Sr2LaNbN4 (Pmn21), neutral La interstitial, 32-atom cell
functional: DD-r²SCANH
computed largest Eg near the Fermi energy: 1.626 eV
computed ε(lowest unoccupied) − ε(highest occupied): 0.728 eV
net spin magnetization integrated over the cell: 3 μB
maximum local spin moment: 0.110 μB

Co2Cu2In2BiSb (No. 6)
functional: PET-OMat-S (machine-learned potential)
polycrystalline shear wave velocity: 1.837 km s⁻¹
ΘD (elastic): 235.5 K

TiNi3Zn2 (P-3m1), Co substituting for Ni (next to 1 Ti and 7 Zn), 4.17% Co
functional: DFT-LDA
density of states within about 0.4 eV of the Fermi energy: 0.702 states/eV per atom

L12 NbRh3
functional: HSE06 hybrid DFT
computed Eg: 0.00 eV